Calculations on Li2CdSiSe4 [Pmn21] with r2SCAN+rVV10 yield a bulk modulus of 39 GPa.